DFT results

| compound | symmetry | system | functional | result |
|---|---|---|---|---|
| In6Y | P4/nbm | (100)-oriented surface, 9.8 Å film | GGA-PBEsol | work function 3.99 eV |
| IrTiO4 | Pmn2_1 | neutral V_Ir, 48-atom cell, from the pure elements | SevenNet-0 (machine-learned potential) | E_form 2.14 eV |